Computed values

Formula	System	Theory	Remark	Activation barrier (from the adsorbed state) [eV]	Transition-state energy (relative to the separated reactants) [eV]
bare Ru(10-10)	reaction BuSH → C4H9S* + H* (by C-H scission; BuSH = butanethiol), 0.92 nm² cell	optB88-vdW//r2SCAN+rVV10	r2SCAN+rVV10 missed its lab check on barriers; its electronic state is in doubt; r2SCAN+rVV10's magnetism here may be an artefact	0.69	-1.35